First-principles data

1. Sb–W pair (neutral atoms, isolated), lowest unrestricted SCF solution located: scalar-relativistic r²SCAN net number of unpaired spins at a separation of 1.1 Å 1, net number of unpaired spins at a separation of 1.2 Å 1, net number of unpaired spins at a separation of 1.3 Å 1, net number of unpaired spins at a separation of 1.4 Å 1, net number of unpaired spins at a separation of 1.5 Å 3, net number of unpaired spins at a separation of 1.6 Å 3
2. Na–Mo pair (neutral atoms, isolated), lowest unrestricted SCF solution located: scalar-relativistic Hartree-Fock (remark: unlike r2SCAN's) net number of unpaired spins at a separation of 0.3 Å 3, net number of unpaired spins at a separation of 0.35 Å 3, net number of unpaired spins at a separation of 0.6 Å 3, net number of unpaired spins at a separation of 1.3 Å 5, net number of unpaired spins at a separation of 1.4 Å 5, net number of unpaired spins at a separation of 1.5 Å 5